[LAK on r2SCAN geometries] a-In-Zn-O (cation ratio In:Zn = 5:1), In atom (bonded to 5 O; 2.93 Å from the defect) at an O vacancy holding one H (charge +1; as H on metal; the missing O was bonded to 4 In; nearest metals In at 2.0 Å, In at 2.4 Å, In at 2.4 Å, In at 2.9 Å and In at 3.4 Å) (remark: such values missed their lab check, which had only other elements; a learned potential made the glass): ¹¹⁵In quadrupole coupling C_Q (eQV_zz/h) = -326 MHz
[r²SCAN] a-In-Zn-O (cation ratio In:Zn = 2:1), In atom (bonded to 5 O and 1 H; to 6 O without the defect; 1.97 Å from the defect) at interstitial H (charge -1; as H on metal; nearest metals In at 1.9 Å, In at 2.0 Å, In at 2.2 Å, In at 3.0 Å and Zn at 3.3 Å) (remark: such values missed their lab check, which had only other elements; a learned potential made the glass; usually not the lowest form at this charge; includes a lasting rearrangement of the glass): ¹¹⁵In quadrupole coupling C_Q (eQV_zz/h) = -101 MHz, EFG asymmetry parameter η = 0.79